DFT results

crystal	space group	method	field gradient Vzz (La) [×10²¹ V/m²]	field gradient's asymmetry (La)	quadrupole coupling size (La) [MHz]	highest NQR line (La) [MHz]	field gradient Vzz (Ag) [×10²¹ V/m²]	field gradient's asymmetry (Ag)
AgBiLa2	P4/mmm	r²SCAN+rVV10	3.43	0.44	17.1	3.59	-4.83	0.00